Relaxed structures from a DFT study of the gas-phase ligand exchange Ru(C2H5)Cp(CO)2 + Al(CH3)3 → Ru(C2H5)(CH3)(CO)2 + Al(CH3)2Cp

They can include metastable forms and fragments. Learned potentials proposed many of the starting structures.

A free molecule (5 C, 8 H, 2 O and 1 Ru atoms, singlet), relaxed in ωB97X-D3(BJ):
16
pbc="F F F"
Ru 0.062 -0.163 -0.814
C 0.789 -1.281 0.774
H 1.295 -2.215 0.485
H 0.125 -1.446 1.632
C 1.704 -0.096 0.892
H 1.54 0.529 1.782
H 2.776 -0.309 0.767
H 1.55 0.704 0.036
C -1.209 0.896 0.421
H -2.121 1.255 -0.078
H -1.507 0.272 1.279
H -0.655 1.774 0.794
C -0.235 1.173 -2.178
O -0.442 1.978 -2.965
C -1.376 -1.216 -1.292
O -2.297 -1.855 -1.535

The reactants' complex (1 Al, 12 C, 19 H, 2 O and 1 Ru atoms, singlet), relaxed in ωB97X-D3(BJ):
35
pbc="F F F"
Ru 0.538 -0.488 0.294
C 2.666 -0.83 0.246
H 3.181 0 -0.263
H 3.009 -0.804 1.293
C 3.077 -2.146 -0.408
H 2.682 -3.023 0.129
H 2.73 -2.217 -1.452
H 4.177 -2.247 -0.423
C 0.44 -2.217 1.722
H 1.336 -2.625 2.187
C -0.358 -1.164 2.241
H -0.201 -0.647 3.187
C -1.428 -0.914 1.315
H -2.228 -0.189 1.441
C -1.269 -1.811 0.223
H -1.915 -1.865 -0.651
C -0.106 -2.613 0.461
H 0.269 -3.406 -0.183
C 0.775 -0.223 -1.546
O 0.954 -0.155 -2.673
C 1.138 1.208 0.84
O 1.582 2.181 1.242
Al -1.328 1.678 -0.565
C -2.632 0.62 -1.603
H -2.172 -0.025 -2.371
H -3.311 -0.002 -0.995
H -3.275 1.335 -2.15
C -0.188 2.876 -1.637
H -0.819 3.742 -1.915
H 0.17 2.438 -2.583
H 0.683 3.292 -1.105
C -1.94 2.422 1.165
H -2.139 3.5 1.029
H -2.885 1.973 1.518
H -1.212 2.346 1.99

An intermediate (1 Al, 12 C, 19 H, 2 O and 1 Ru atoms, singlet), relaxed in ωB97X-D3(BJ):
35
pbc="F F F"
Ru -0.29 0.717 -0.716
C 0.898 0.091 -2.378
H 1.377 -0.851 -2.066
H 0.25 -0.178 -3.229
C 1.97 1.06 -2.877
H 1.533 1.996 -3.262
H 2.683 1.335 -2.081
H 2.561 0.618 -3.699
C -0.008 -2.693 -0.386
H 0.786 -3.252 -0.884
C -0.287 -2.701 0.964
H 0.239 -3.282 1.725
C -1.343 -1.747 1.241
H -2.046 -1.854 2.074
C -1.763 -1.241 -0.067
H -2.698 -0.709 -0.248
C -0.92 -1.794 -1.04
H -1.038 -1.686 -2.117
C -1.576 1.231 -1.981
O -2.347 1.524 -2.774
C 0.502 2.387 -0.732
O 0.979 3.427 -0.688
Al -0.316 -0.011 1.692
C -1.561 1.548 1.212
H -2.241 1.937 0.447
H -2.252 1.049 1.927
H -1.131 2.411 1.744
C 1.464 0.042 0.622
H 1.586 -0.896 1.206
H 1.994 0.834 1.176
H 2.036 -0.177 -0.282
C 0.165 0.186 3.573
H 0.711 1.126 3.762
H -0.728 0.194 4.222
H 0.809 -0.64 3.92

An intermediate (1 Al, 12 C, 19 H, 2 O and 1 Ru atoms, singlet), relaxed in ωB97X-D3(BJ):
35
pbc="F F F"
Ru 1.051 0.518 0.291
C 2.523 -0.353 -0.962
H 3.512 -0.298 -0.476
H 2.597 0.295 -1.852
C 2.285 -1.787 -1.422
H 1.338 -1.895 -1.975
H 2.261 -2.499 -0.581
H 3.093 -2.116 -2.1
C -0.934 1.878 1.088
H -0.582 2.781 0.59
C -0.496 1.392 2.331
H 0.355 1.775 2.895
C -1.465 0.454 2.817
H -1.381 -0.111 3.747
C -2.496 0.367 1.901
H -3.38 -0.27 1.988
C -2.19 1.197 0.758
H -2.958 1.66 0.128
C 2.054 -0.026 1.772
O 2.682 -0.4 2.653
C 2.045 2.092 0.143
O 2.648 3.059 0.033
Al -1.237 -0.109 -0.519
C -2.446 -1.092 -1.693
H -1.903 -1.707 -2.43
H -3.109 -0.416 -2.258
H -3.096 -1.774 -1.117
C -0.129 -1.495 0.5
H -0.161 -2.214 -0.333
H 0.649 -1.864 1.172
H -1.053 -1.628 1.098
C 0.007 1.002 -1.751
H 0.685 1.847 -1.901
H -0.982 1.46 -1.982
H 0.213 0.276 -2.553

A free molecule (5 C, 8 H, 2 O and 1 Ru atoms, singlet), relaxed in ωB97X-V:
16
pbc="F F F"
Ru 0.065 -0.165 -0.808
C 0.792 -1.289 0.78
H 1.301 -2.223 0.492
H 0.13 -1.452 1.641
C 1.698 -0.098 0.883
H 1.543 0.532 1.771
H 2.772 -0.299 0.741
H 1.523 0.702 0.021
C -1.21 0.897 0.427
H -2.126 1.252 -0.071
H -1.506 0.274 1.288
H -0.663 1.782 0.8
C -0.222 1.177 -2.17
O -0.419 1.984 -2.958
C -1.379 -1.218 -1.295
O -2.3 -1.856 -1.543
